DFT results

an extra Rh atom in amorphous Zr2Al2O7, charge 0, mean over cells' lowest sites | r2SCAN (remark: not checked against measurements; a learned potential made the glass) | solution energy (against bulk Rh) 2.97 eV | solution energy (against a free Rh atom) -2.44 eV
Mo₃Si (trimolybdenum silicide) (space group Pm3̄n), In at the Mo position, rich limits from the elemental reference phases or the onset of spontaneous vacancy formation, neglecting secondary compound phases | r2SCAN (remark: not checked against measurements) | solution energy (Mo-rich, In from bulk In) 3.27 eV | solution energy (Si-rich, In from bulk In) 2.83 eV
an extra La atom in amorphous Ru72B28, relaxed from the largest voids, mean over sites | PBEsol on r2SCAN geometries (remark: not checked against measurements; a learned potential made the glass) | solution energy (against bulk La) 0.73 eV
AuAl₂ (purple plague) (space group Fm3̄m), Mo at the Au position | optB86b-vdW on r2SCAN geometries (remark: not checked against measurements) | solution energy (against bulk Mo and bulk Au) 2.92 eV
K atom inserted into amorphous TaB₂, relaxed from the largest voids, site-averaged | RPBE on r2SCAN geometries (remark: not checked against measurements; a learned potential made the glass) | solution energy (against bulk K) 5.44 eV
IrO₂ (iridium oxide) (space group P4₂/mnm), Sb interstitial | PBEsol on r2SCAN geometries (remark: not checked against measurements; it pushes an atom of Ir off its site) | solution energy (against bulk Sb) 5.32 eV
Ti₂N (dititanium nitride) (space group P4₂/mnm), Br interstitial, ground-state configuration, Br adjacent to 8 Ti and 4 N, for HBr reacting to give dissolved Br and free H₂ | r2SCAN (remark: not checked against measurements) | solution energy (without zero-point energy) 4.42 eV | solution energy (with zero-point energy) 4.43 eV
an extra Ni atom in amorphous TiO2, charge +2, Fermi level at mid-gap, mean over cells' lowest sites | r2SCAN (remark: not checked against measurements; a learned potential made the glass) | solution energy (against bulk Ni) -1.71 eV | solution energy (against a free Ni atom) -6.30 eV
IrSi (iridium monosilicide) (space group Pnma), Mn at the Si position | r2SCAN (remark: not checked against measurements) | solution energy (against bulk Mn and bulk Si) 1.81 eV
Ta₄N₅ (space group I4/m), F bound to the Ta vacancy, F adjacent to 2 Ta and 3 N, including the cost of creating the Ta vacancy, relative to gas-phase F₂ and pure tantalum | RPBE on rescaled r2SCAN geometries (remark: not checked against measurements) | solution energy (without zero-point energy) 1.55 eV | solution energy (with zero-point energy from r2SCAN) 1.59 eV
NbAl₃ (niobium trialuminide) (space group I4/mmm), Au at the Nb position, rich limits from the elemental reference phases or the onset of spontaneous vacancy formation, neglecting secondary compound phases | r2SCAN (remark: not checked against measurements) | solution energy (Nb-rich, Au from bulk Au) 2.22 eV | solution energy (Al-rich, Au from bulk Au) 0.29 eV
WN (tungsten mononitride) (space group Pm3̄m), Zr interstitial | optB86b-vdW on r2SCAN geometries (remark: not checked against measurements) | solution energy (against bulk Zr) -1.50 eV
TaB₂ (tantalum diboride) (space group P6/mmm), F bound to the B vacancy, F with 1 neighboring B, incl. vacancy formation, μ_F from HF with H₂ released, μ_B from pure B | r2SCAN (remark: not checked against measurements; the real crystal is probably full of vacancies, unlike this ideal one) | solution energy (without zero-point energy) 3.65 eV | solution energy (with zero-point energy) 3.61 eV
Ag (space group Fm-3m), interstitial N, most stable site, N next to 6 Ag, N taken from NH3 with release of H2 | r2SCAN (remark: this method missed its lab check on heats of solution) | solution energy (without zero-point energy) 4.18 eV | solution energy (with zero-point energy) 3.73 eV
TiSi₂ (titanium disilicide) (space group Fddd), Re at the Ti position | RPBE on r2SCAN geometries (remark: not checked against measurements) | solution energy (against bulk Re and bulk Ti) 0.48 eV
NbSi2 (space group P6222), Pt on Nb's site | r2SCAN (remark: not checked against measurements) | solution energy (against bulk Pt and bulk Nb) 1.91 eV